DFT results

Li8GeO6 (P63cm), (10-10) surface by r2SCAN -> CH₄ adsorption energy ΔE_ads in the molecular state from r2SCAN -0.15 eV
Co₂GaSb(001) slab (C2/m) by r2SCAN -> CH₄ adsorption energy ΔE_ads in the molecular state from r2SCAN -0.55 eV